Simulation summary

1. the reaction CH2CHN(CH2)CH2* → CH2CHNCH2* + CH2* on Al-terminated Ni2Al3(10-11): r²SCAN+rVV10//rev-vdW-DF2 (remark: not checked against measurements) ΔE of reaction with adsorbates at infinite separation -0.94 eV
2. interstitial H near the interface of ZrO$_2$/SiO$_2$ on Si(001), depth 1.4 Å into a-ZrO$_2$ from the second SiO$_2$–ZrO$_2$ interface (interface 3), q = +1: 1 O neighbours, q = -1: 2 Zr neighbours: hybrid DFT (HSE06) (remark: one site in one model; one charge is only metastable; the H stays a proton, with its electrons on the stack's own atoms; not converged with the cell's size; this method missed its lab check) thermodynamic charge-state transition energy (0/-1) from the top of the silicon valence band -0.33 eV, separation of the Si conduction-band bottom from the 0/-1 charge-state transition level, E$_{CBM}$ − ε 1.45 eV, thermodynamic charge-state transition energy (0/-1) measured from the valence band top of amorphous ZrO$_2$ 2.95 eV, energy from the 0/-1 transition level up to the amorphous ZrO$_2$ CBM 2.12 eV, thermodynamic charge-state transition energy (0/-1) measured from the valence band top of amorphous SiO$_2$ 3.52 eV, energy from the 0/-1 transition level up to the amorphous SiO$_2$ CBM 3.95 eV
3. ordered Ga$_{0.25}$Al$_{0.75}$P (P$\bar{4}$3m, #215), Au$_{Ga}$ center, alloy with an ordered atomic arrangement: hybrid DFT (HSE06) most positive stable charge state 1 e, minimum stable charge state -2 e
4. Si (silicon), Se$_{Si}$-O$_{i}$, charge +1, spin 1/2, about Cs symmetry, nucleus: Si with 4 Si at 2.35 to 2.36 Å, 3.7 Å from the atom with the most spin, mean of 2 alike: PBEsol on HSE06 geometries (remark: probably depends on the cell's size; the isotropic part lacks core polarization) ²⁹Si isotropic hyperfine coupling constant -16.5 MHz, ²⁹Si dipolar hyperfine coupling T (A∥ = a$_{iso}$ + 2T) -0.76 MHz
5. reaction Rh(acac)(cod)* → Rh(cyclo[CH2CH2CHCHCH2CHCHCH])(acac)* + H* on Rh(211) precovered with 11.2 B per nm², 1.78 nm² cell, acac: acetylacetonate, cod: 1,5-cyclooctadiene: harmonic transition-state theory on optB88-vdW//rev-vdW-DF2 (remark: the same calculation in rev-vdW-DF2 missed its lab check on clean surfaces' barriers; the surface itself rearranges; the barrier may be far too high, as the path may not begin at the reactant's lowest pose; may be too fast, as any rise to the separated fragments isn't counted) log₁₀ of the forward rate constant k$_f$ (s⁻¹) at 200 °C 2.6, log₁₀ of the forward rate constant k$_f$ (s⁻¹) at 300 °C 4.4, log₁₀ of the forward rate constant k$_f$ (s⁻¹) at 400 °C 5.7
6. bare W(110) surface, ordered monolayer of the carboxylic acid C13H23F3O2 (R-COOH → RCOO* + ½ H2, R = 12,12,12-trifluorododecyl): r²SCAN+rVV10 on rev-vdW-DF2 geometries (remark: not checked against measurements; a small difference, which magnifies errors; at one density or more, a carboxylate has bent over, and binds through its carbon too) energy change per molecule added on taking the packing density from 3.54 to 4.04 per nm² (negative if energy is released) -2.1 eV, energy change per molecule added on taking the packing density from 4.04 to 4.72 per nm² (negative if energy is released) -4.0 eV
7. a Ge dangling bond (backed by three Si) with added F near the interface of SiO2 on relaxed Si0.75Ge0.25(001), 0.6 Å into the Si0.75Ge0.25 from interface 2: DFT (r2SCAN) (remark: one site in one model; the site was built around H, so may be tight; a lower structure may be missing; not checked against measurements) binding energy of F referenced to interstitial F (7.1 Å into Si$_{0.75}$Ge$_{0.25}$), Fermi energy at the VBM of Si$_{0.75}$Ge$_{0.25}$, positive = bound 1.80 eV, energy gained by moving F from an interstitial site 7.1 Å into Si$_{0.75}$Ge$_{0.25}$ to the bound site, E$_F$ at the gap centre of Si$_{0.75}$Ge$_{0.25}$ 1.86 eV, binding energy (bound if positive) versus interstitial F at a depth of 7.1 Å in Si$_{0.75}$Ge$_{0.25}$, Fermi energy at the CBM of Si$_{0.75}$Ge$_{0.25}$ 1.35 eV
8. (001)-oriented polar orthorhombic Hf$_{0.5}$Zr$_{0.5}$O$_2$ (space group Pca2_1) between short-circuited (110)-oriented molybdenum electrodes, 8 cation planes thick, ordered alloy, bcc Mo strained to fit the film, abrupt single-domain model, polarization counted from cubic fluorite, with Ti in place of all the outermost cations at its top interface, at the top electrode: RPBE on r²SCAN+rVV10 geometries (remark: the same calculation in r2SCAN+rVV10 missed its lab check; includes any change in the interface's bonding) n-type SBH difference between polarization states (away from minus toward the electrode) -0.90 eV
9. Pca2_1 Hf$_{0.5}$Zr$_{0.5}$O$_2$(001) ferroelectric capacitor with RuAl(110) top and bottom electrodes in short circuit, 8 cation planes thick, ordered alloy, CsCl-type RuAl strained to the film, abrupt single-domain model, polarization referenced to cubic fluorite, 1/2 O added per outermost cation at the top interface, P pointing toward the top interface: spin-polarized r²SCAN+rVV10 on geometries relaxed without spin (remark: not checked against measurements; includes any change in the interface's reconstruction) O insertion energy at the stoichiometric interface (μ$_O$ from O$_2$ at 0 K, no correction applied) -4.06 eV per O added
10. BSG (Si$_{30}$B$_8$O$_{72}$, B:Si = 4:15), one He atom, min.-energy site, 1 cell, d(center–nearest atom) = 3.21 Å in pristine glass, min. contact d(He···O) = 3.21 Å: rev-vdW-DF2 on r²SCAN+rVV10 geometries (remark: not checked against measurements; the glass is a bond-switching model) solution energy E$_{sol}$ (gas-phase reference, negative = bound) -0.06 eV
11. Hf$_{0.5}$Zr$_{0.5}$O$_2$:(La,H) in the polar Pca2₁ phase, 6.25% cation-site La and 3.12% anion-site H, all stresses relaxed to zero, one SQS model Hf$_{15}$Zr$_{15}$La$_2$O$_{62}$H$_2$, homogeneous (not domain-wall) switching with polar and spacer layers swapped: HSE06 on r²SCAN+rVV10 geometries (remark: the band's highest image may be no saddle; another path to the same state is lower) calculated bandgap (at the transition state) 5.8 eV
12. the reaction TaBr* → Ta* + Br* on Al-terminated Al3Ta(110) precovered with 6.5 Al per nm², 1.4 nm² cell: optB88-vdW//rev-vdW-DF2 (remark: the same calculation in rev-vdW-DF2 missed its lab check on clean surfaces' barriers; the barrier may be too high, as the path starts above the reactants' lowest state; the surface itself rearranges) forward activation barrier from the adsorbed reactant 0.98 eV, transition-state destabilization relative to the clean surface, both energies referenced to the gas (positive = less stable) -0.41 eV
13. F-43m SiGe containing 7.3×10²⁰ cm⁻³ of S_Ge defects (3.12% of Ge sites), ordered alloy, periodic array of neutral dopants, at the undoped r2SCAN lattice, a competing form, site symmetry 3m: DFT (r2SCAN) (remark: not checked against measurements) energy above the ground-state defect configuration with -43m site symmetry -0.01 eV, average S nearest-neighbor distance 2.481 angstrom, minimum nearest-neighbor bond length d$_{min}$ of S 2.347 angstrom, longest bond length around S 2.883 angstrom, S offset from the regular lattice position 0.27 angstrom, total spin moment per impurity 0.73 μB
14. one additional N atom incorporated in an amorphous Al$_{60}$Ti$_{40}$ matrix, in one cell, at the most stable site, with nearby atoms Al 1.99, Ti 2.03, Ti 2.03, Al 2.05, Ti 2.21, Ti 2.26 Å away: DFT (r2SCAN) (remark: a learned potential made the glass) frequency of the lowest of three localized N vibrations with the host held fixed 381 cm-1, median of the three nitrogen vibration frequencies in the frozen-host approximation 473 cm-1, ω$_{max}$ of the three N vibrational modes in the frozen-host approximation 564 cm-1
15. zinc and molybdenum co-doped ZrO$_2$, antipolar orthorhombic phase (Pbca), at 3.12% and 3.12% of cation sites, respectively, σ = 0, single SQS configuration, Zr$_{30}$ZnMoO$_{64}$: HSE06 on r²SCAN+rVV10 geometries (remark: not checked against measurements) E$_{HOMO}$ − E$_{HOMO}$(polar Pca2_1 phase), anion-aligned -0.03 eV, ΔE$_C$ relative to the polar Pca21 phase (aligned at the anions) -0.03 eV
16. F-modified TiN(100) (8.4 F nm⁻² added to the bare surface), recoil ejection of TiF from the surface, 10.97 eV center-of-mass recoil of TiF along the outward normal, with its Ti atom 1.77 Å below the highest atom and 5 Ti-N bonds to the substrate, cell area 0.71 nm², T = 0 K, one trajectory: r²SCAN molecular dynamics m(TiF) within the atomic spheres at t = 9.38 fs 0.00 μB, m(TiF) within the atomic spheres at t = 19.57 fs 0.78 μB, m(TiF) within the atomic spheres at t = 30.59 fs 1.13 μB, m(TiF) within the atomic spheres at t = 43.28 fs 1.60 μB, m(TiF) within the atomic spheres at t = 55.18 fs 1.74 μB, m(TiF) within the atomic spheres at t = 70.03 fs 1.72 μB